Relaxed structures from a DFT study of atomic Cl adsorbed on Si-terminated tetragonal WSi2(112) precovered with 6.4 Br per nm²

They can include metastable forms and reference structures, such as a clean host or a free molecule. Learned potentials proposed many of the starting structures, and made any amorphous part.

A slab (Br8ClSi60W24), relaxed in rev-vdW-DF2 with the first 48 atoms held:
93
Lattice="12.8777 0 0 -3.2607 9.6582 0 0 0 25" pbc="T T F"
Si 3.079 3.092 6
Si 9.518 3.092 6
Si -0.154 6.311 6
Si 6.285 6.311 6
Si 3.051 9.531 6
Si 9.49 9.531 6
Si 5.51 2.3 6.67
Si 11.949 2.3 6.67
Si 2.276 5.519 6.67
Si 8.715 5.519 6.67
Si -0.957 8.739 6.67
Si 5.482 8.739 6.67
W 1.479 1.485 7.322
W 7.918 1.485 7.322
W 4.685 4.705 7.322
W 11.124 4.705 7.322
W 1.451 7.924 7.322
W 7.89 7.924 7.322
Si 3.887 0.671 7.973
Si 10.326 0.671 7.973
Si 0.654 3.89 7.973
Si 7.093 3.89 7.973
Si 3.86 7.109 7.973
Si 10.299 7.109 7.973
Si 3.085 3.098 8.643
Si 9.524 3.098 8.643
Si -0.148 6.317 8.643
Si 6.29 6.317 8.643
Si 3.057 9.537 8.643
Si 9.496 9.537 8.643
W 5.493 2.283 9.294
W 11.932 2.283 9.294
W 2.26 5.503 9.294
W 8.699 5.503 9.294
W -0.973 8.722 9.294
W 5.465 8.722 9.294
Si 1.462 1.468 9.946
Si 7.901 1.468 9.946
Si 4.668 4.688 9.946
Si 11.107 4.688 9.946
Si 1.435 7.907 9.946
Si 7.874 7.907 9.946
Si 3.893 0.676 10.616
Si 10.332 0.676 10.616
Si 0.66 3.896 10.616
Si 7.099 3.896 10.616
Si 3.866 7.115 10.616
Si 10.304 7.115 10.616
W 3.087 3.075 11.288
W 9.512 3.082 11.269
W -0.149 6.316 11.26
W 6.281 6.306 11.294
W 3.035 9.536 11.252
W 9.493 9.533 11.258
Si 5.439 2.347 11.903
Si 11.962 2.28 11.873
Si 2.289 5.507 11.894
Si 8.707 5.509 11.876
Si -0.96 8.737 11.874
Si 5.44 8.705 12.086
Si 8.067 1.403 12.588
Si 1.441 7.936 12.606
Si 1.465 1.452 12.747
Si 11.118 4.683 12.731
Si 7.903 7.95 12.706
Si 4.711 4.695 12.848
W 0.645 3.906 13.113
W 10.322 7.109 13.115
W 10.438 0.725 13.199
W 7.164 3.915 13.213
W 3.796 7.127 13.226
W 3.896 0.606 13.257
Si 9.579 3.065 13.844
Si 6.496 6.24 13.836
Si -0.182 6.258 13.847
Si 9.53 9.472 13.848
Si 2.956 3.325 13.866
Si 6.236 1.567 14.013
Si -0.768 2.329 14.489
Si 9.095 5.387 14.49
Si -0.934 8.598 14.495
Si 2.641 8.987 14.529
Si 2.151 5.648 14.561
Si 5.174 7.547 15.223
Br 3.365 1.868 15.643
Br 6.311 9.583 15.631
Br 6.626 3.131 15.793
Br 9.054 5.47 16.748
Br -1.186 8.476 16.747
Br 12.087 2.281 16.753
Br 1.957 5.296 16.792
Br 2.48 9.019 16.812
Cl 5.283 6.74 17.119

A slab (Br8ClSi60W24), relaxed in rev-vdW-DF2 with the first 48 atoms held:
93
Lattice="12.8777 0 0 -3.2607 9.6582 0 0 0 25" pbc="T T F"
Si 3.079 3.092 6
Si 9.518 3.092 6
Si -0.154 6.311 6
Si 6.285 6.311 6
Si 3.051 9.531 6
Si 9.49 9.531 6
Si 5.51 2.3 6.67
Si 11.949 2.3 6.67
Si 2.276 5.519 6.67
Si 8.715 5.519 6.67
Si -0.957 8.739 6.67
Si 5.482 8.739 6.67
W 1.479 1.485 7.322
W 7.918 1.485 7.322
W 4.685 4.705 7.322
W 11.124 4.705 7.322
W 1.451 7.924 7.322
W 7.89 7.924 7.322
Si 3.887 0.671 7.973
Si 10.326 0.671 7.973
Si 0.654 3.89 7.973
Si 7.093 3.89 7.973
Si 3.86 7.109 7.973
Si 10.299 7.109 7.973
Si 3.085 3.098 8.643
Si 9.524 3.098 8.643
Si -0.148 6.317 8.643
Si 6.29 6.317 8.643
Si 3.057 9.537 8.643
Si 9.496 9.537 8.643
W 5.493 2.283 9.294
W 11.932 2.283 9.294
W 2.26 5.503 9.294
W 8.699 5.503 9.294
W -0.973 8.722 9.294
W 5.465 8.722 9.294
Si 1.462 1.468 9.946
Si 7.901 1.468 9.946
Si 4.668 4.688 9.946
Si 11.107 4.688 9.946
Si 1.435 7.907 9.946
Si 7.874 7.907 9.946
Si 3.893 0.676 10.616
Si 10.332 0.676 10.616
Si 0.66 3.896 10.616
Si 7.099 3.896 10.616
Si 3.866 7.115 10.616
Si 10.304 7.115 10.616
W 3.079 3.078 11.264
W 9.498 3.081 11.265
W -0.135 6.311 11.261
W 6.287 6.298 11.255
W 3.037 9.539 11.257
W 9.489 9.537 11.282
Si 5.441 2.342 11.886
Si 2.29 5.514 11.888
Si 8.702 5.51 11.879
Si -0.958 8.747 11.878
Si 5.446 8.728 11.909
Si 11.96 2.27 12.023
Si 8.031 1.422 12.615
Si 1.47 7.94 12.631
Si 1.468 1.47 12.725
Si 11.124 4.675 12.725
Si 4.681 4.682 12.823
Si 7.898 7.885 12.77
W 10.318 7.104 13.109
W 10.347 0.66 13.195
W 7.141 3.946 13.218
W 0.701 3.955 13.171
W 3.873 7.147 13.168
W 3.901 0.618 13.271
Si 9.565 3.046 13.846
Si 3.014 3.203 13.842
Si -0.137 6.265 13.825
Si 6.285 6.261 13.827
Si 9.644 9.434 13.868
Si 6.187 1.598 14.037
Si 9.072 5.385 14.479
Si 2.438 5.546 14.521
Si -0.796 8.469 14.511
Si 5.794 8.541 14.528
Si 2.741 8.978 14.542
Si 11.601 1.322 15.172
Cl -0.119 3.18 15.418
Br 3.294 1.797 15.694
Br 6.571 3.156 15.797
Br 9.066 5.436 16.742
Br 5.862 8.057 16.746
Br 2.413 5.293 16.773
Br -1.146 8.36 16.75
Br 2.431 8.989 16.791
Br 11.546 0.9 17.355

A slab (Br8Si60W24), relaxed in rev-vdW-DF2 with the first 48 atoms held:
92
Lattice="12.8777 0 0 -3.2607 9.6582 0 0 0 25" pbc="T T F"
Si 3.079 3.092 6
Si 9.518 3.092 6
Si -0.154 6.311 6
Si 6.285 6.311 6
Si 3.051 9.531 6
Si 9.49 9.531 6
Si 5.51 2.3 6.67
Si 11.949 2.3 6.67
Si 2.276 5.519 6.67
Si 8.715 5.519 6.67
Si -0.957 8.739 6.67
Si 5.482 8.739 6.67
W 1.479 1.485 7.322
W 7.918 1.485 7.322
W 4.685 4.705 7.322
W 11.124 4.705 7.322
W 1.451 7.924 7.322
W 7.89 7.924 7.322
Si 3.887 0.671 7.973
Si 10.326 0.671 7.973
Si 0.654 3.89 7.973
Si 7.093 3.89 7.973
Si 3.86 7.109 7.973
Si 10.299 7.109 7.973
Si 3.085 3.098 8.643
Si 9.524 3.098 8.643
Si -0.148 6.317 8.643
Si 6.29 6.317 8.643
Si 3.057 9.537 8.643
Si 9.496 9.537 8.643
W 5.493 2.283 9.294
W 11.932 2.283 9.294
W 2.26 5.503 9.294
W 8.699 5.503 9.294
W -0.973 8.722 9.294
W 5.465 8.722 9.294
Si 1.462 1.468 9.946
Si 7.901 1.468 9.946
Si 4.668 4.688 9.946
Si 11.107 4.688 9.946
Si 1.435 7.907 9.946
Si 7.874 7.907 9.946
Si 3.893 0.676 10.616
Si 10.332 0.676 10.616
Si 0.66 3.896 10.616
Si 7.099 3.896 10.616
Si 3.866 7.115 10.616
Si 10.304 7.115 10.616
W 3.034 9.539 11.245
W 3.089 3.07 11.29
W 9.509 3.087 11.267
W -0.147 6.316 11.263
W 6.281 6.3 11.278
W 9.496 9.533 11.257
Si 5.446 2.342 11.903
Si 11.962 2.279 11.875
Si 2.292 5.511 11.894
Si 8.697 5.522 11.876
Si -0.956 8.736 11.877
Si 5.446 8.711 12.068
Si 8.062 1.414 12.599
Si 1.455 7.94 12.626
Si 1.467 1.451 12.745
Si 11.108 4.688 12.747
Si 4.715 4.696 12.814
Si 7.886 7.925 12.758
W 0.642 3.908 13.11
W 10.325 7.11 13.116
W 10.431 0.725 13.198
W 7.154 3.941 13.215
W 3.83 7.101 13.192
W 3.907 0.603 13.257
Si 9.568 3.077 13.846
Si -0.176 6.26 13.849
Si 9.516 9.473 13.846
Si 2.944 3.318 13.851
Si 6.367 6.308 13.873
Si 6.234 1.589 14.028
Si 12.061 2.368 14.493
Si 9.006 5.443 14.479
Si 2.171 5.641 14.542
Si -0.931 8.602 14.491
Si 2.735 8.984 14.514
Si 5.005 7.354 15.536
Br 3.381 1.877 15.632
Br 6.278 9.549 15.561
Br 6.602 3.171 15.796
Br 9.015 5.518 16.737
Br -1.17 8.489 16.743
Br 12.084 2.336 16.751
Br 2.136 5.306 16.789
Br 2.509 9.025 16.809
